With PET-MAD-S 1.6 (machine-learned potential), we obtain for TiGeSi in No. 14 a volume of 15 Å³/atom.